DFT (r2SCAN) predicts that zirconium titanium carbide (Zr$_4$TiC$_5$) (R$\bar{3}$m) has a cell volume per atom of 12.5 Å³ per atom.